We ran RPBE ΔSCF on r2SCAN+rVV10 geometries on a Hf atom (in a molecule with no bond to the surface; bonded to 4 O) of intact adsorbed Hf(OMe)4 on Ru(0001), with a full layer of H in fcc hollows (coverage 0.99 per nm²) (remark: its lab check passed, but had no case like this; its calibration, in a metal, may not carry over; the hole is probably overscreened in this small cell; less sure for a transition metal in a compound) and found that its Hf 4f7/2 BE (vs. E_F, one-point calibration to experiment) is 15.96 eV.
We ran PBEsol ΔSCF on r2SCAN+rVV10 geometries on a surface Hf atom (bonded to 6 O, and to O of the adsorbate; 1.6 Å below the adsorbate-free surface's top heavy atom) beside reacted atomic O (turned into H2NO (with NH2 from the slab, on Hf)) on aminated monoclinic HfO2(001) slab with 3.8 NH2 and 3.8 OH per nm², both in bridge sites (surface coverage 0.95 nm⁻²) (remark: its lab check passed, but had no case like this; the surface is metastable, as it has a lower form; its calibration, in a metal, may not carry over; other products may be lower; less sure for a transition metal in a compound) and found that its Hf 4f7/2 binding energy (referenced to the vacuum level of the adsorbate-free surface, calibrated to one measured line) is 20.40 eV.